First-principles data

crystal; space group; theory; volume [A^3/atom]
tetragonal P₂S₄Se; I4̄, tetragonal; r²SCAN; 25.2
trigonal MnO₇SeW; P3̄, trigonal; r²SCAN+U+rVV10; 12.0